Calculations on WMoN2 (Imm2) (-2.4% uniaxial strain along [010]) with DFT-PBE yield a unit-cell parameter a of 2.894 Å, a b of 5.619 Å, a lattice parameter c of 15.06 Å, a ρ of 12.53 g/cm³, a nearest-neighbor distance averaged over all atoms of 2.168 Å and a min. N–1NN distance of 2.155 Å.

Calculations on Mn5Ga3Al2 (C2/m) with DFT-PBE yield a unit-cell parameter a of 8.201 Å, a b of 3.834 Å, a lattice parameter c of 8.483 Å, a ρ of 6.703 g/cm³, a nearest-neighbor distance averaged over all atoms of 2.627 Å and a lattice parameter β (conventional cell) of 92.59 deg.

With DFT-PBE, we obtain for Li₂Ca₂SbAs (#25) (-1.2% uniaxial strain along [100]) a unit-cell parameter a of 4.142 Å, a b of 4.447 Å, a lattice parameter c of 7.707 Å, a ρ of 3.401 g/cm³, a nearest-neighbor distance averaged over all atoms of 2.745 Å and a min. Ca–1NN distance of 3.165 Å.

Calculations on MoPt5 (Cm) (+2% biaxial strain in the (001) plane) with DFT (LDA) yield a unit-cell parameter a of 10.46 Å, a b of 2.807 Å, a lattice parameter c of 6.345 Å, a ρ of 19.84 g/cm³, a nearest-neighbor distance averaged over all atoms of 2.676 Å and a min. Mo–1NN distance of 2.642 Å.

Calculations on β′-NbRu (at 20 GPa) with DFT-PBEsol yield a unit-cell parameter a of 2.961 Å, a lattice parameter c of 3.288 Å, a ρ of 11.17 g/cm³, a nearest-neighbor distance averaged over all atoms of 2.662 Å, a min. Ru–1NN distance of 2.662 Å and a longest Ru–neighbour distance in the first coordination sphere of 3.288 Å. Measurements on NbRu (β' martensite, tetragonal, P4/mmm) at ambient pressure find a = 3.11 Å (intermediate-temperature phase).

With DFT-PBE, we obtain for tetragonal indium(II) telluride (#140) a unit-cell parameter a of 8.629 Å, a lattice parameter c of 7.231 Å, a ρ of 5.981 g/cm³, a nearest-neighbor distance averaged over all atoms of 3.049 Å, a min. In–1NN distance of 2.861 Å and a longest In–neighbour distance in the first coordination sphere of 3.643 Å. Experiment gives it a = 8.437, c = 7.139 Å (TlSe type, tetragonal) and a density of 6.29 g/cm³ (298 K).

With DFT-r2SCAN, we obtain for ordered Sn₀.₅Ge₀.₂₅Si₀.₂₅ (#25) a unit-cell parameter a of 4.242 Å, a b of 4.295 Å, a lattice parameter c of 6.115 Å, a ρ of 5.040 g/cm³, a nearest-neighbor distance averaged over all atoms of 2.558 Å and a min. Ge–1NN distance of 2.491 Å.

Calculations on FeCu₃Co₄Mn₄Ni₄ (#107) (at 2.5 GPa) with DFT-PBE yield a unit-cell parameter a of 5.741 Å, a lattice parameter c of 11.07 Å, a ρ of 8.530 g/cm³, a nearest-neighbor distance averaged over all atoms of 2.436 Å, a min. Co–1NN distance of 2.409 Å and a longest Co–neighbour distance in the first coordination sphere of 2.917 Å.

With DFT-PBEsol, we obtain for VPtTe₄ (#10) (at 6 GPa) a unit-cell parameter a of 5.445 Å, a b of 3.735 Å, a lattice parameter c of 6.721 Å, a ρ of 9.191 g/cm³ and a nearest-neighbor distance averaged over all atoms of 2.646 Å.

Calculations on Ta3WMo3 (R3m) (-0.75% biaxial strain in the (0001) plane) with DFT-PBEsol yield a unit-cell parameter a of 4.467 Å, a lattice parameter c of 19.62 Å, a ρ of 14.91 g/cm³, a nearest-neighbor distance averaged over all atoms of 2.720 Å, a min. Mo–1NN distance of 2.705 Å and a longest Mo–neighbour distance in the first coordination sphere of 2.789 Å.

With DFT-PBE, we obtain for Ge3SiO8 (Cmmm) (+1.5% biaxial strain in the (100) plane) a unit-cell parameter a of 6.208 Å, a b of 6.357 Å, a lattice parameter c of 5.799 Å, a ρ of 5.427 g/cm³, a nearest-neighbor distance averaged over all atoms of 1.860 Å and a min. O–1NN distance of 1.823 Å.

Calculations on PdSb₂ (palladium diantimonide) (#15) (-1.2% biaxial strain in the (001) plane) with DFT-PBEsol yield a unit-cell parameter a of 7.173 Å, a b of 6.688 Å, a lattice parameter c of 6.813 Å, a ρ of 7.966 g/cm³, a nearest-neighbor distance averaged over all atoms of 2.582 Å and a min. Pd–1NN distance of 2.582 Å. Experimentally, unstrained PdSb2 (pyrite, Pa-3) has a density of 8.625 g/cm³ (298 K).